CCSD(T)//ωB97X-D3(BJ) gives the gas-phase dissociative electron attachment e⁻ + GaCl2(NMe2) → GaCl2 + NMe2⁻ (remark: not checked against measurements) a thermochemical threshold energy at 0 K of 2.82 eV.

B2GP-PLYP-D3(BJ)//ωB97X-D3(BJ) gives the gas-phase dissociative electron attachment e⁻ + tBuF → CH3CF(CH2)CH3⁻ (as loosely held pieces) + H (parent molecule: tert-butyl fluoride) (remark: not checked against measurements) a thermochemical threshold energy at 0 K of 2.40 eV.

ωB97M-V//ωB97X-D3(BJ) predicts that the gas-phase ion-pair formation e⁻ + GeCl3(OSiH3) → GeCl2(OSiH3)⁺ + Cl⁻ + e⁻ (remark: not checked against measurements) has a thermochemical threshold energy at 0 K of 8.38 eV.

PBE0-D3(BJ)//ωB97X-D3(BJ) gives the gas-phase dissociative electron attachment e⁻ + MeOCH2CH2OMe → CH3OCHCH2OCH3 + H⁻ (parent molecule: 1,2-dimethoxyethane) (remark: not checked against measurements) a thermochemical threshold energy at 0 K of 3.23 eV.

PBE0-D3(BJ)//ωB97X-D3(BJ) gives the gas-phase dissociative electron attachment e⁻ + SiEt(NMe2)3 → Si(NMe2)3 + C2H5⁻ (remark: not checked against measurements) a thermochemical threshold energy at 0 K of 3.94 eV.

PBE0-D3(BJ)//ωB97X-D3(BJ) gives the gas-phase dissociative electron attachment e⁻ + IMe → C4H5N2⁻ (SMILES C[N+]1=[C-][N]C=C1) + CH3 (parent molecule: 1,3-dimethylimidazol-2-ylidene) (remark: not checked against measurements) a thermochemical threshold energy at 0 K of 1.55 eV.

ωB97M-V//ωB97X-D3(BJ) predicts that the gas-phase ion-pair formation e⁻ + HfCpH3 → HfH3⁺ + Cp⁻ + e⁻ (remark: not checked against measurements) has a thermochemical threshold energy at 0 K of 10.52 eV.

CCSD(T)//ωB97X-D3(BJ) predicts that the reaction Ru(OH)3(g) + e⁻ → Ru(OH)2⁺(g) + OH(g) + 2e⁻ (remark: not checked against measurements; a ground state's spin is unsure) has a thermochemical threshold energy at 0 K of 11.76 eV.

PBE0-D3(BJ)//ωB97X-D3(BJ) gives the gas-phase dissociative electron attachment e⁻ + SnHEt3 → SnEt3 + H⁻ (remark: not checked against measurements) a thermochemical threshold energy at 0 K of 2.50 eV.

ωB97M-V//ωB97X-D3(BJ) predicts that the gas-phase dissociative electron attachment e⁻ + Cr(OH) → Cr⁻ + OH (remark: not checked against measurements) has a thermochemical threshold energy at 0 K of 3.09 eV.

PBE0-D3(BJ)//ωB97X-D3(BJ) gives the capture of a free electron by vapor-phase PH2(CF3) with dissociation to PH2⁻ + CF3 (remark: not checked against measurements) a thermochemical threshold energy at 0 K of 1.78 eV.

r²SCAN-D4//ωB97X-D3(BJ) gives the gas-phase dissociative ionization e⁻ + BMe(AsH3) → B(AsH3) + CH3⁺ + 2 e⁻ (remark: not checked against measurements; a ground state's spin is unsure) a thermochemical threshold energy at 0 K of 13.57 eV.

PBE0-D3(BJ)//ωB97X-D3(BJ) gives dissociative electron capture by gaseous SiOCl(OH) to give SiCl(OH)⁻ and atomic oxygen (remark: not checked against measurements) a thermochemical threshold energy at 0 K of 4.87 eV.

ωB97M-V//ωB97X-D3(BJ) predicts that the gas-phase dissociative electron attachment e⁻ + GeCl2(NEtMe) → GeCl(NEtMe) + Cl⁻ (remark: not checked against measurements) has a thermochemical threshold energy at 0 K of -1.64 eV.

B2GP-PLYP-D3(BJ)//ωB97X-D3(BJ) predicts that the gas-phase ion-pair formation e⁻ + GeMeF → GeF⁺ + CH3⁻ + e⁻ (remark: not checked against measurements) has a thermochemical threshold energy at 0 K of 10.26 eV.

PBE0-D3(BJ)//ωB97X-D3(BJ) predicts that the gas-phase electron-impact dissociative ionization InH3(OH2) + e⁻ → InH3⁺ (weakly bound complex) + H2O + 2e⁻ (remark: not checked against measurements) has a thermochemical threshold energy at 0 K of 9.87 eV.

PBE0-D3(BJ)//ωB97X-D3(BJ) gives the formation of the IrH(PF3)3⁺/PF3⁻ ion pair in electron collisions with free IrH(PF3)4 molecules (remark: not checked against measurements) a thermochemical threshold energy at 0 K of 10.46 eV.

B2GP-PLYP-D3(BJ)//ωB97X-D3(BJ) gives the gas-phase dissociative ionization e⁻ + C2HF3 → CF2⁺ + CHF + 2 e⁻ (parent molecule: trifluoroethylene) (remark: this method's mean absolute error is over its lab check's limit) a thermochemical threshold energy at 0 K of 15.96 eV.

B2GP-PLYP-D3(BJ)//ωB97X-D3(BJ) predicts that the gas-phase dissociative ionization e⁻ + AlF3 → AlF2 + F⁺ + 2 e⁻ (remark: not checked against measurements) has a thermochemical threshold energy at 0 K of 23.95 eV.

CCSD(T)//ωB97X-D3(BJ) predicts that the gas-phase dissociative ionization e⁻ + YMe → Y⁺ + CH3 + 2 e⁻ (remark: not checked against measurements; a ground state's spin is unsure) has a thermochemical threshold energy at 0 K of 8.99 eV.

ωB97M-V//ωB97X-D3(BJ) gives the gas-phase ion-pair formation e⁻ + InH(NH2)2 → In(NH2)2⁺ + H⁻ + e⁻ (remark: not checked against measurements) a thermochemical threshold energy at 0 K of 8.95 eV.

ωB97M-V//ωB97X-D3(BJ) gives the gas-phase dissociative ionization e⁻ + Hf(OMe)4(NHMe2) → Hf(OMe)3(NHMe2) + OCH3⁺ (rearranged) + 2 e⁻ (remark: not checked against measurements) a thermochemical threshold energy at 0 K of 12.33 eV.

ωB97M-V//ωB97X-D3(BJ) predicts that the reaction HfCl2I(g) + e⁻ → HfCl2⁺(g) + I(g) + 2e⁻ (remark: not checked against measurements) has a thermochemical threshold energy at 0 K of 11.09 eV.

B2GP-PLYP-D3(BJ)//ωB97X-D3(BJ) gives the electron-impact fragmentation of C2HF5 gas into the cation C2F5⁺ and the atomic anion H⁻ (parent molecule: pentafluoroethane) (remark: not checked against measurements) a thermochemical threshold energy at 0 K of 13.07 eV.